{"formula": "Zn-Ir-Co compound Zn3Ir3Co2", "sg": "Pmmm", "case": "m/n superlattice, m = 1, n = 1", "xc": "GGA-PBEsol", "average distance between Zn and its 12 nearest neighbours [Å]": 2.628}